Computed values

At the PET-OMat-S (machine-learned potential) level, Ti₂CuAl (Cmmm) (+1.2% uniaxial strain along [100]) shows an energy relative to the unstrained cell of 0.227 meV/atom and a uniaxial stress, positive in tension of 0.424 GPa. According to SevenNet-0 (machine-learned potential), Mn₃Ni₃AsP₂ (P6̄) (+2.4% biaxial strain in the (0001) plane, other dimensions held) has an energy relative to the unstrained cell of 12.76 meV/atom and a mean in-plane stress, positive in tension of 6.580 GPa. According to MACE-MPA-0+D3(BJ) (machine-learned potential), NaBH₈O₇ (P1̄) (-2% biaxial strain in the (001) plane) has an energy relative to the unstrained cell of 1.107 meV/atom and a mean in-plane stress, positive in tension of -1.034 GPa. According to r²SCAN, Si₄GeSn₃ (Cm) (-1% uniaxial strain along [100]) has an energy relative to the unstrained cell of 0.981 meV/atom and a uniaxial stress, positive in tension of -1.172 GPa. According to PET-OMAD-S+D3(BJ) (machine-learned potential), CuAu-I AlGaAs₂ (+1% uniaxial strain along [100], other dimensions held) has an energy relative to the unstrained cell of 0.884 meV/atom and a uniaxial stress, positive in tension of 1.260 GPa. At the SevenNet-0+D3(BJ) (machine-learned potential) level, InAlPAs (P3m1) (-0.5% biaxial strain in the (0001) plane) shows an energy relative to the unstrained cell of 0.483 meV/atom and a mean in-plane stress, positive in tension of -0.643 GPa. At the PET-OMat-S (machine-learned potential) level, CrPt2CoO4 (P-1) (+2.4% biaxial strain in the (010) plane, other dimensions held) shows an energy relative to the unstrained cell of 19.97 meV/atom and a mean in-plane stress, positive in tension of 11.24 GPa. According to PBEsol, Ni2GeSi (Pmc21) (+3% biaxial strain in the (010) plane, other dimensions held) (remark: doubtful) has an energy relative to the unstrained cell of 25.68 meV/atom. At the PBEsol level, rock-salt zinc oxide (Fm3̄m) (+0.5% biaxial strain in the (001) plane) shows an energy relative to the unstrained cell of 0.288 meV/atom and a mean in-plane stress, positive in tension of 1.100 GPa. According to SevenNet-l3i5 (machine-learned potential), cubic Mn₃Ga (Fm3̄m) (-0.5% biaxial strain in the (001) plane) (remark: not the ground state) has an energy relative to the unstrained cell of 0.130 meV/atom and a mean in-plane stress, positive in tension of -0.336 GPa. At the rev-vdW-DF2 level, boron nitride (BN) (Fmm2) (+3% biaxial strain in the (010) plane) shows an energy relative to the unstrained cell of 49.84 meV/atom and a mean in-plane stress, positive in tension of 27.71 GPa. At the MACE-MPA-0+D3(BJ) (machine-learned potential) level, W3MoS7Se (P3m1) (-1% uniaxial strain along [1-100]) shows an energy relative to the unstrained cell of 1.392 meV/atom and a uniaxial stress, positive in tension of -2.474 GPa. At the PBEsol level, Sc₃InN₄ (R3̄m) (-4.5% uniaxial strain along [0001], other dimensions held) (remark: doubtful) shows an energy relative to the unstrained cell of 30.41 meV/atom. According to PBEsol, In₂Al₂PBi₃ (Pmm2) (+0.75% shear strain between [001] and [100]) has an energy relative to the unstrained cell of 0.149 meV/atom and a shear stress of 0.202 GPa. At the PBEsol level, In₄PAs₂Sb (Cm) (-2.25% biaxial strain in the (001) plane, other dimensions held) shows an energy relative to the unstrained cell of 13.50 meV/atom and a mean in-plane stress, positive in tension of -3.179 GPa. According to r²SCAN, Zn₄InScO₇ (P6₃/mmc) (+1% biaxial strain in the (0001) plane) has an energy relative to the unstrained cell of 2.225 meV/atom and a mean in-plane stress, positive in tension of 2.971 GPa. According to GFN1-xTB (tight binding), GaAl2BAs4 (Cm) (+0.8% uniaxial strain along [100]) has an energy relative to the unstrained cell of 0.377 meV/atom and a uniaxial stress, positive in tension of 0.755 GPa. According to PET-OMat-S (machine-learned potential), ZrNbN₂ (P4/mmm) (-4.5% biaxial strain in the (001) plane, other dimensions held) has an energy relative to the unstrained cell of 114.1 meV/atom and a mean in-plane stress, positive in tension of -40.44 GPa. At the PET-OMAD-S (machine-learned potential) level, TaNbB₂ (Amm2) (+0.75% shear strain between [001] and [100]) shows an energy relative to the unstrained cell of 0.345 meV/atom and a shear stress of 1.296 GPa. According to SevenNet-l3i5 (machine-learned potential), a 2D sheet of molybdenum ditelluride (MoTe₂) (+4.5% uniaxial strain in its plane, at right angles to a shortest lattice vector) has an energy relative to the unstrained cell of 9.298 meV/atom and a uniaxial stress, positive in tension of 1.812 N/m. According to GFN1-xTB (tight binding), 4H-Ge (P63/mmc) (+3% biaxial strain in the (10-10) plane) has an energy relative to the unstrained cell of 16.49 meV/atom and a mean in-plane stress, positive in tension of 3.459 GPa. At the PBE level, GaAl2Sb2As (Imm2) (+1.5% biaxial strain in the (001) plane, other dimensions held) shows an energy relative to the unstrained cell of 4.218 meV/atom and a mean in-plane stress, positive in tension of 1.685 GPa. According to MACE-MPA-0 (machine-learned potential), AlInGa₄As₆ (Cm) (+3.6% biaxial strain in the (001) plane) has an energy relative to the unstrained cell of 23.82 meV/atom and a mean in-plane stress, positive in tension of 4.023 GPa. According to rev-vdW-DF2, CdGe₂SiTe₅ (P3m1) (-2.4% biaxial strain in the (0001) plane, other dimensions held) (remark: doubtful) has an energy relative to the unstrained cell of 10.73 meV/atom.